Task: estimate the DFT (PBEsol) result for a neutral magnesium vacancy defect (site 1 of 2) in Mg2Au [#62] (24 atoms per supercell).
Answer: DOS near EF (about ±0.4 eV) 0.344 states/eV per atom

Q: What does SOGGA give for a sheet of ScBiTe3 [#160] (N = 2 layers) (remark: doubtful)?
A: The valence band maximum below the vacuum level is 5.77 eV.

Task: estimate the DFT (PBEsol) result for Ba3SrPo4 [#221].
Answer: E_form -1.53 eV/atom

Task: estimate the SCAN+rVV10 result for a (110) film of LaZrPd2 (film thickness ~7 Å, plane indexed on the ordered lattice) (remark: doubtful).
Answer: DOS near EF (about ±0.2 eV) 0.578 states/eV per atom

Q: What does DFT-LDA give for Rb2LiCrI6 [#164]?
A: The cell volume per atom is 34.2 Å³ per atom.

Task: estimate the TM result for a neutral rhodium vacancy defect in MgRh2Si [#63] (24-atom supercell, referenced to the pure elements) (remark: doubtful: it includes the strain energy of another functional's geometry).
Answer: formation energy 2.17 eV

Q: What does MACE-MPA-0 (machine-learned potential) give for NiCu4Al2 [R3m]?
A: The cell volume per atom is 12.6 Å³ per atom.

Q: What does hybrid DFT (HSE06) give for the (010) face of Y2BiSbO8 [#65] (thickness t = 3.6 Å)?
A: The valence band maximum below the vacuum level is 6.89 eV.

Task: estimate the HISS result for the (100) face of Be4B [#129] (thickness t = 5.0 Å).
Answer: DOS near EF (about ±0.2 eV) 0.171 states/eV per atom

Task: estimate the HSEsol result for the (11-20) surface of PtPd3 [P-6m2] (5.5 Å film) (remark: doubtful: it includes the strain energy of another functional's geometry).
Answer: surface energy per unit area 1.95 J/m²

Task: estimate the DFT (PBEsol) result for iron incorporated on the manganese sublattice (15-fold site) in Mn5Si3 [#193] (1 in every 20 substituted).
Answer: lattice parameter along the a axis 6.659 Å, c-axis length 4.525 Å, average distance from the dopant site to its 15 nearest neighbors 2.654 Å and atomic volume change ΔΩ/Ω0 -0.132 %

Task: estimate the r2SCAN+D3(BJ)-ATM result for BeZn3S2Se2 [#35].
Answer: calculated widest gap in the density of states around EF 2.754 eV and calculated energy of the lowest unoccupied state relative to the highest occupied state 2.754 eV

Task: estimate the DFT (r2SCAN) result for VNbO4 [Cmm2].
Answer: DOS near EF (about ±0.2 eV) 0.159 states/eV per atom, spin polarization P close to the Fermi level 99.63 % and max. atomic spin moment ms 1.589 μB

Task: estimate the DFT (PBEsol) result for a (010) film of Sr4RhAg (about 14 Å thick, orientation given in the ordered crystal's axes, with barium in place of the outermost strontium).
Answer: mean NN distance 3.115 Å, out-of-plane distance between the outermost atoms 12.24 Å and substituent–host nearest-neighbor distance in the film 3.119 Å

Task: estimate the r2SCAN+SOC result for the (10-10) face of Zr3Ir2PdAl3 [#189] (thickness t = 6.2 Å).
Answer: calculated bandgap 0.00 eV

Q: What does r2SCAN+SOC give for a neutral silver vacancy defect in Sc3Rh2Ag [#123] (24 atoms per supercell)?
A: The DOS near EF (about ±0.4 eV) is 0.619 states/eV per atom.

Q: What does HISS give for chlorine incorporated on the fluorine sublattice in FrRhF6 [#148] (1 in every 18 substituted)?
A: The calculated energy of the lowest unoccupied state relative to the highest occupied state is 2.320 eV, the net spin magnetisation per cell is 6 μB and the max. atomic spin moment ms is 1.291 μB.

Task: estimate the MS0 result for Y2Au3Al4Sn [#115].
Answer: DOS near EF (about ±0.4 eV) 0.299 states/eV per atom

Q: What does DFT (PBEsol) give for Sc6AlN7 [#166]?
A: The Voigt–Reuss–Hill shear modulus is 159.6 GPa, the polycrystalline Young's modulus (Hill) is 384.7 GPa, the C11 is 436.1 GPa, the C12 is 116.2 GPa and the C13 is 99.16 GPa.

Q: What does DFT (r2SCAN) give for GaAl4P2Sb3 [#8]?
A: The hole effective mass (harmonic mean over directions) is 0.235 m₀.

Q: What does DFT (r2SCAN) give for hydrogen incorporated on the nitrogen sublattice (site 2 of 2) in Al8C3N4 [#166] (1 in every 12 substituted) (remark: doubtful: the result may have an error that comes from the set-up or the analysis)?
A: The average distance from the dopant site to its 4 nearest neighbors is 2.088 Å.

Q: What does r2SCAN+D3(BJ) give for In3BiSSeTe4 [Cm]?
A: The E_form is -0.43 eV/atom.

Q: What does mBEEF give for germanium incorporated on the arsenic sublattice in Sr2Ni2As2N [#12] (1 in every 8 substituted) (remark: doubtful: it includes the strain energy of another functional's geometry)?
A: The substitution energy is 0.62 eV.

Task: estimate the DFT (PBEsol) result for CsRb2Ag3BiSb [#160].
Answer: bulk elastic modulus 19 GPa